cubic HfPtCuIn (110) (#216), 4.6 Å thick layer by DFT (r2SCAN) -> work function Φ 4.33 eV
monoclinic Y3Fe7Si2 (#12), neutral Y-site vacancy (VY) (16-fold site), supercell size: 36 atoms by DFT (PBEsol) -> average nearest-neighbor outward relaxation at the defect site -0.033 Å, displacement d_max of the most displaced host atom 0.302 Å
TaNbAgS4, sheet by optB88-vdW (remark: doubtful) -> work function Φ 6.01 eV
monoclinic CoCu2Al4 (010) (#8), 5.5 Å thick layer by DFT (r2SCAN) (remark: doubtful) -> surface energy per unit area 1.58 J/m2